Zn₃Sb₂ (trizinc diantimonide) (#12) | PET-MAD-S 1.6 (machine-learned potential) | mean atomic volume 25.2 Å³ per atom